Calculated properties

crystal	case	functional	remark	binding energy E_b of the iridium 4f7/2 level with respect to the Fermi energy after calibration to one experimental line [eV]	ΔBE(Ir 4f7/2) vs. the substrate peak [eV]
adsorbate-free Ir(111)	surface Ir atom (bonded to 9 Ir, and to Cl of the adsorbate; level with the adsorbate-free surface's top heavy atom; one of 6 alike) beside reacted Cl2 (split into 2 × Cl (on Ir)), coverage 0.98 per nm²	RPBE ΔSCF on r2SCAN+rVV10 geometries	other products may be lower	60.46	-0.35